Computed values

* Cu$_{2}$MgS$_{2}$ (space group #164), CB electrons: r²SCAN+SOC thermopower S with 1e+18 carriers/cm³ at 600 K -377 μV/K, thermopower S with 1e+19 carriers/cm³ at 600 K -191 μV/K, thermopower S with 1e+20 carriers/cm³ at 600 K -67 μV/K
* BaSmCuS3 (space group Cmcm), electrons: r²SCAN+SOC thermopower S with 1e+18 carriers/cm³ at 600 K -530 μV/K, thermopower S with 1e+19 carriers/cm³ at 600 K -334 μV/K, thermopower S with 1e+20 carriers/cm³ at 600 K -152 μV/K, thermopower S with 1e+21 carriers/cm³ at 600 K -42 μV/K
* KErO$_{2}$ (space group #166), holes: r²SCAN+SOC thermopower S with 1e+18 carriers/cm³ at 600 K 815 μV/K, thermopower S with 1e+19 carriers/cm³ at 600 K 617 μV/K, thermopower S with 1e+20 carriers/cm³ at 600 K 422 μV/K, thermopower S with 1e+21 carriers/cm³ at 600 K 242 μV/K
* ErPtSb (space group F-43m), holes: HSE06 thermopower S with 1e+18 carriers/cm³ at 600 K 529 μV/K, thermopower S with 1e+19 carriers/cm³ at 600 K 333 μV/K, thermopower S with 1e+20 carriers/cm³ at 600 K 152 μV/K, thermopower S with 1e+21 carriers/cm³ at 600 K 46 μV/K
* Be2SnSiAs4 (space group I-4), electrons: HSE06+SOC thermopower S with 1e+18 carriers/cm³ at 600 K -467 μV/K, thermopower S with 1e+19 carriers/cm³ at 600 K -276 μV/K, thermopower S with 1e+20 carriers/cm³ at 600 K -136 μV/K, thermopower S with 1e+21 carriers/cm³ at 600 K -82 μV/K
* orthorhombic arsenic, holes: r²SCAN+SOC (remark: The undoped crystal's own electrons and holes change the coefficient by 10 μV/K or more up to 10¹⁹ per cm³ at 300 K, up to 10¹⁹ at 600 K and up to 10²⁰ at 900 K, and the second set's often at heavier doping and lower temperature too. Those values, of which some even have their sign reversed, hang on the gap, and on giving electrons and holes the same relaxation time. r2SCAN usually makes a gap too narrow. HSE06 gives these bands a gap of 0.28 eV) thermopower S with 1e+18 carriers/cm³ at 600 K -43 μV/K, thermopower S with 1e+19 carriers/cm³ at 600 K 48 μV/K, thermopower S with 1e+20 carriers/cm³ at 600 K 120 μV/K
* calcium azide (Ca(N$_{3}$)$_{2}$) (space group #70), CB electrons: r²SCAN+SOC thermopower S with 1e+18 carriers/cm³ at 600 K -594 μV/K, thermopower S with 1e+19 carriers/cm³ at 600 K -397 μV/K, thermopower S with 1e+20 carriers/cm³ at 600 K -211 μV/K, thermopower S with 1e+21 carriers/cm³ at 600 K -92 μV/K
* Ba$_{2}$LaTaO$_{6}$ (space group #14), CB electrons: HSE06+SOC thermopower S with 1e+18 carriers/cm³ at 600 K -670 μV/K, thermopower S with 1e+19 carriers/cm³ at 600 K -472 μV/K, thermopower S with 1e+20 carriers/cm³ at 600 K -279 μV/K, thermopower S with 1e+21 carriers/cm³ at 600 K -121 μV/K
* germanium (Ge) (space group #96), holes: r²SCAN+SOC (remark: The undoped crystal's own electrons and holes change the coefficient by 10 μV/K or more up to 10¹⁸ per cm³ at 600 K and up to 10¹⁹ at 900 K, and the second set's often at heavier doping and lower temperature too. Those values hang on the gap, and on giving electrons and holes the same relaxation time. r2SCAN usually makes a gap too narrow. HSE06 gives these bands a gap of 0.93 eV) thermopower S with 1e+18 carriers/cm³ at 600 K 625 μV/K, thermopower S with 1e+19 carriers/cm³ at 600 K 439 μV/K, thermopower S with 1e+20 carriers/cm³ at 600 K 248 μV/K, thermopower S with 1e+21 carriers/cm³ at 600 K 96 μV/K
* CdCON2H4Cl2 (space group P-1), electrons: HSE06+SOC thermopower S with 1e+18 carriers/cm³ at 600 K -517 μV/K, thermopower S with 1e+19 carriers/cm³ at 600 K -321 μV/K, thermopower S with 1e+20 carriers/cm³ at 600 K -143 μV/K, thermopower S with 1e+21 carriers/cm³ at 600 K -28 μV/K
* MgBeSi$_{2}$P$_{4}$ (space group #82), holes: HSE06+SOC thermopower S with 1e+18 carriers/cm³ at 600 K 699 μV/K, thermopower S with 1e+19 carriers/cm³ at 600 K 501 μV/K, thermopower S with 1e+20 carriers/cm³ at 600 K 307 μV/K, thermopower S with 1e+21 carriers/cm³ at 600 K 138 μV/K
* K$_{2}$NaTlF$_{6}$ (space group #225), CB electrons: r²SCAN+SOC thermopower S with 1e+18 carriers/cm³ at 600 K -548 μV/K, thermopower S with 1e+19 carriers/cm³ at 600 K -351 μV/K, thermopower S with 1e+20 carriers/cm³ at 600 K -167 μV/K, thermopower S with 1e+21 carriers/cm³ at 600 K -47 μV/K